Simulation summary

r2SCAN meta-GGA run on a-InGaZnO4, O atom (bonded to 1 In and 3 Zn; 2.65 Å from the defect) at an O vacancy holding one H (charge +1; as H on metal; the missing O was bonded to 1 In and 3 Zn; nearest metals Zn at 1.9 Å, Zn at 2.0 Å, In at 2.0 Å, Zn at 2.8 Å and Zn at 3.3 Å) (remark: such values missed their lab check; a learned potential made the glass; includes a lasting rearrangement of the glass; the sign means little, as η is near 1) finished: electric quadrupole coupling constant C_Q of the O-17 nucleus = -1.53 MHz, quadrupolar asymmetry = 0.93